First-principles data

| compound | case | theory | distance between the central Si and the leaving O [Å] | modulus of the imaginary frequency ωi [1/cm] |
|---|---|---|---|---|
| second transition state in the aqueous cleavage of the Si-O bond of Si(OH)3-OSi(OH)3 (a cluster model of SiO2) by acid hydrolysis with H3O⁺ | 1 further explicit water, etchant at 1 mol/L, associative path; at this point: Si-O breaks and H transfer | B3LYP-D4/C-PCM | 2.218 | 126 |